First-principles data

- vapor-phase conversion of ScBr₃ and SiF₄ into ScBr₂F and SiBrF₃ by exchange of ligands: transition-state theory with Eckart tunneling on PW6B95-D3(BJ)//ωB97X-D3(BJ) (remark: not checked against measurements; part of the path wasn't followed, so the barrier may be higher) log10 of the bimolecular rate constant in cm³/(molecule·s) at 100 °C (high-pressure limit) -15.8, log10 of the bimolecular rate constant in cm³/(molecule·s) at 200 °C (high-pressure limit) -15.4, log10 of the bimolecular rate constant in cm³/(molecule·s) at 300 °C (high-pressure limit) -15.2, log10 of the bimolecular rate constant in cm³/(molecule·s) at 400 °C (high-pressure limit) -15.0